DFT results

the gas-phase reaction RuOF → RuF + O was studied in a collision-limit estimate on CCSD(T)//PBE0-D3(BJ) with Lindemann falloff (remark: not checked against measurements; the program warned about an electronic state; a ground state's spin is unsure; spin-orbit coupling is treated only roughly), where its log10(k_max / s⁻¹) at 300 °C in 100 Pa N2, with k_max an upper bound on the rate constant equals -38.7.

the gas-phase reaction Al(iPr-amd)(CH3)2 → Al(CH3)3 + CH3CH(CH3)NCNCH(CH3)CH3 (iPr-amd: N,N'-diisopropylacetamidinate) was studied in transition-state theory on PBE0-D3(BJ) with Lindemann falloff (remark: the same calculation in ωB97M-V missed its lab check on main-group rates; the saddle lies below the separated products; a bond opens before this saddle, over an unknown barrier), where its log10(k_max / s⁻¹) at 300 °C in 100 Pa N2, with k_max an upper bound on the rate constant equals -9.0.

the gas-phase reaction Al(Me-amd)Cl2 → Al(CH3)Cl2 + CH3NCNCH3 (Me-amd: N,N'-dimethylacetamidinate) was studied in transition-state theory on ωB97M(2)//PBE0-D3(BJ) with Lindemann falloff (remark: the same calculation in ωB97M-V missed its lab check on main-group rates; the saddle lies below the separated products; a bond opens before this saddle, over an unknown barrier), where its log10(k_max / s⁻¹) at 300 °C in 100 Pa N2, with k_max an upper bound on the rate constant equals -10.1.

the gas-phase reaction CH2CHCHCO → CH2CHCH + CO was studied in a collision-limit estimate on PBE0-D3(BJ) with Lindemann falloff (remark: not checked against measurements; a species has a lower, rearranged form; the products need a change of spin), where its log10(k_max / s⁻¹) at 300 °C in 100 Pa N2, with k_max an upper bound on the rate constant equals -8.8.

the gas-phase reaction Al(CH3CH(CH2)CH3)3 → Al(CH3CH(CH2)CH3)2 + CH3CH(CH2)CH3 was studied in a collision-limit estimate on CCSD(T)//PBE0-D3(BJ) with Lindemann falloff (remark: not checked against measurements), where its log10(k_max / s⁻¹) at 300 °C in 100 Pa N2, with k_max an upper bound on the rate constant equals -8.7.

the gas-phase reaction CH3CH(CH3)NCHCH3 → CH3CHNCHCH3 + CH3 was studied in a collision-limit estimate on CCSD(T)//PBE0-D3(BJ) with Lindemann falloff (remark: not checked against measurements), where its log10(k_max / s⁻¹) at 300 °C in 100 Pa N2, with k_max an upper bound on the rate constant equals -10.2.

the gas-phase reaction AlH(CH3)I → AlHI + CH3 was studied in a collision-limit estimate on ωB97M-V//PBE0-D3(BJ) with Lindemann falloff (remark: not checked against measurements), where its log10(k_max / s⁻¹) at 300 °C in 100 Pa N2, with k_max an upper bound on the rate constant equals -14.7.

Within a collision-limit estimate on ωB97M-V//PBE0-D3(BJ) with Lindemann falloff, the gas-phase reaction Cu(hfac)2 → Cu(CF3C(O)CHCO)(hfac) + CF3 (hfac: hexafluoroacetylacetonate) (remark: not checked against measurements) is found to have a log10(k_max / s⁻¹) at 300 °C in 100 Pa N2, with k_max an upper bound on the rate constant of -6.6.